Computed values

DD-PBE0 predicts that interstitial H in amorphous In-Ga-Zn oxide (In:Ga:Zn = 1:3:2) (168-atom sample no. 7) (remark: a learned potential made the glass; not checked against measurements) has a position of the (+1/-1) defect level below the bottom of the conduction band (energetically most favourable site for each charge, hydride centres only at -1) of 0.11 eV and a +1/-1 transition level depth below the conduction band edge, from the global-minimum site of each charge state of 0.31 eV.
HSE06 predicts that O_i in amorphous InGaZnO4 generated with a cooling rate of 270 K/ps (at a site where it rests at charge 0 as a peroxide ion, with O bonded to Ga at 2.05 Å, and O bonded to Zn at 1.98 Å, In at 2.28 Å, In at 2.29 Å) (remark: a learned potential made the glass; not checked against measurements, and a related check on crystals missed; the RPA puts such levels lower in energy; one site in one model; includes a lasting rearrangement of the glass) has a charge-state transition level (0/-2) under the CBM of 1.20 eV.
HSE06 (relaxed in HSE06) gives N-doped amorphous In-Zn-O (one N_O, In:Zn = 5:1) (O site originally coordinated by Zn (1.93 Å) and two In (2.10 and 2.14 Å)) (remark: a learned potential made the glass; not checked against measurements, and a related check on crystals missed; one site in one model) a charge-state transition level (+1/0) under the CBM of -0.26 eV, a charge-state transition level (0/-1) under the CBM of 0.00 eV, a charge-state transition level (+1/-1) referenced to the VBM of 2.13 eV, a charge-state transition level (+1/0) referenced to the VBM of 2.25 eV and a charge-state transition level (0/-1) referenced to the VBM of 2.00 eV.
HSE06 predicts that O interstitial in amorphous In-Ga-Zn-O (In:Ga:Zn = 1:4:1) (site hosting a peroxide (O₂²⁻) unit at defect charge 0, one O lying 2.19 and 2.19 Å from two In atoms, the other 1.87 Å from Ga and 2.27 Å from In) (remark: a learned potential made the glass; not checked against measurements, and a related check on crystals missed; the RPA puts such levels lower in energy; one site in one model; includes a lasting rearrangement of the glass) has a charge-state transition level (0/-2) under the CBM of 1.40 eV.
DD-PBE0 gives amorphous indium zinc oxide (In:Zn = 1:1 in atomic ratio) with interstitial oxygen (site whose q = 0 relaxed structure is a peroxide, cation distances 2.12 Å (Zn) and 2.19 Å (In) for one O, 2.25, 2.34 and 2.55 Å (all In) for the other) (remark: a learned potential made the glass; not checked against measurements, and a related check on crystals missed; one site in one model; includes a lasting rearrangement of the glass) a charge-state transition level (0/-2) under the CBM of 0.67 eV and a charge-state transition level (0/-2) referenced to the VBM of 1.93 eV.
r2SCAN gives N_O in amorphous In-Ga-Zn-O (In:Ga:Zn = 10:1:1) (on a fourfold-coordinated O site with In neighbors at 2.15, 2.15, 2.21 and 2.21 Å in the defect-free host) (remark: a learned potential made the glass; not checked against measurements, and a related check on crystals missed; a single hole may be bound too weakly; one site in one model) a charge-state transition level (+1/0) under the CBM of 0.99 eV, a charge-state transition level (0/-1) under the CBM of 0.69 eV, a charge-state transition level (+1/0) referenced to the VBM of 0.04 eV and a charge-state transition level (0/-1) referenced to the VBM of 0.34 eV.
HSE06 (relaxed in HSE06) gives oxygen vacancy in amorphous In–Ga–Zn–O (In:Ga:Zn = 3:2:1) (174-atom model no. 3) (remark: a learned potential made the glass; not checked against measurements; the RPA puts such levels lower in energy) a +2/0 transition level depth below the conduction band edge, from the global-minimum site of each charge state of -0.35 eV.
r2SCAN+rVV10 + spin-orbit coupling gives Nb_B in free-standing monolayer h-BN (remark: the conduction band edge is a weakly bound state; such values missed their lab check) a charge-state transition level (+2/+1) under the CBM of 6.88 eV, a charge-state transition level (+1/0) under the CBM of 3.78 eV and a charge-state transition level (0/-1) under the CBM of 1.05 eV.